Calculated properties

## NH3 adsorbed on bare Pt(111), coverage 0.94 per nm², intact
rev-vdW-DF2 results
shortest N_ads–Pt_surf bond distance: 2.12 Å